| Formula | System | Functional | Remark | Result |
|---|---|---|---|---|
| amorphous ternary oxide containing gallium and zinc in a mole ratio of 5 to 1 | Ga atom (with a share of the trapped electrons; neighbours O at 1.88, 1.91 and 1.96 Å; nearest metal Zn at 2.36 Å; 3.47 Å from the defect) at interstitial H (charge -1; as a hydroxyl; nearest metals Zn at 2.2 Å, Ga at 2.6 Å, Ga at 2.7 Å, Ga at 2.8 Å and Ga at 2.9 Å) | HSE06 on r2SCAN geometries | such values missed their lab check; a learned potential made the glass; metals trap two of the electrons; includes a lasting rearrangement of the glass | quadrupole coupling C_Q of ⁷¹Ga -31.1 MHz; field-gradient asymmetry η 0.26 |
| amorphous ternary oxide containing indium and zinc in a mole ratio of 5 to 1 | defect-free, quenched sample 6 | HSE06 ΔSCF on r2SCAN geometries | such values missed their lab check; a learned potential made the glass | change in the mean binding-energy difference O 1s less In 3d (relative to crystalline In2O3) -0.20 eV; change in the mean binding-energy difference O 1s less Zn 2p (relative to crystalline ZnO) -0.50 eV |
| interstitial H in amorphous In-Si-O with an In/Si atomic ratio of 14/1 | charge +1, as a hydroxyl whose O is bonded to In at 2.23 Å, In at 2.25 Å, In at 2.29 Å, with the next O 2.11 Å from H | r²SCAN | a learned potential made the glass; this method's wavenumbers just missed their lab check | harmonic O-H stretch wavenumber 3568 cm-1; O-H bond length 0.975 Å; Bader charge of H 0.58 e |
| Ni adatom on free-standing monolayer 2H-WTe2 | - | rev-vdW-DF2 | - | most stable charge with Fermi level in mid gap 0.00 e |